{"formula": "a shorted capacitor of polar (Pca21) Hf0.5Zr0.5O2 (001) between O-ended RuO2(100) electrodes", "case": "8 cation planes thick, ordered alloy, rutile RuO2 strained to fit the film, abrupt single-domain model, polarization counted from cubic fluorite, polarized from bottom to top, with one O moved from the film's outermost layer into the electrode at the bottom interface, one per 79 Å², neutral cell", "xc": "RPBE on r²SCAN+rVV10 geometries", "remark": "not checked against measurements; includes a change in the film far from the defect; an unfinished lab check has two electrodes in the wrong order; the film became distorted at an interface", "film-to-electrode O transfer energy ΔE [eV]": 3.78}
{"formula": "(001)-oriented polar orthorhombic Hf0.5Zr0.5O2 (space group Pca2_1) between short-circuited tantalum-terminated TaN(111) electrodes", "case": "8 cation planes thick, ordered alloy, rock-salt TaN strained to fit the film, abrupt single-domain model, polarization counted from cubic fluorite, polarized from bottom to top, with one O moved from the film's outermost layer into the electrode at the top interface, one per 79 Å², neutral cell", "xc": "LDA on r²SCAN+rVV10 geometries", "remark": "not checked against measurements; an electrode reconstructed; the vacancy moved or changed its form; the defect is spread over several sites; an unfinished lab check has two electrodes in the wrong order", "film-to-electrode O transfer energy ΔE [eV]": 1.50}